{"compound": "otherwise clean Ge(001)-(2×1) surface", "system": "reaction AlCl2* → AlCl* + Cl* (decomposition of an adsorbed fragment; the group's Cl moves to a surface Ge atom that is bonded to its site, and its Al atom bonds to a surface Ge atom that is two bonds from its site) at neighbouring atoms of two dimers in one row (Ge-AlCl2 and Ge-Cl), 2.56 nm² cell", "method": "HSE06-D3(BJ)//r²SCAN+rVV10", "remark": "r2SCAN+rVV10 missed its lab check on barriers; a higher saddle may lie on the way; a state with two lone dangling bonds may have a lower, spin-polarized form; the surface rearranged as it relaxed", "activation energy [eV]": 1.25, "ΔE‡_rev [eV]": 0.29}
{"compound": "silanol-terminated SiO₂(101) in the α-cristobalite structure, α_OH = 4.9 OH/nm² (single silanols only)", "system": "reaction O-Fe(iPr-amd)* + H2O → O-Fe(OH)* + HiPr-amd (co-reactant's ligand exchange; following O-H* + Fe(iPr-amd)2 → O-Fe(iPr-amd)* + HiPr-amd; the grafted Fe is bonded to one O and one OH of the surface; iPr-amd = N,N'-diisopropylacetamidinato), 1.63 nm² cell", "method": "RPBE//r²SCAN+rVV10", "remark": "r2SCAN+rVV10 missed its lab check on barriers; a higher saddle may lie on the way; a lower path may exist", "activation barrier from the adsorbed state [eV]": 0.56, "TS energy vs. separated reactants [eV]": 0.15, "reverse barrier from the adsorbed products [eV]": 0.90, "overall energy barrier including desorption (largest rise from any state to a later one) [eV]": 0.56}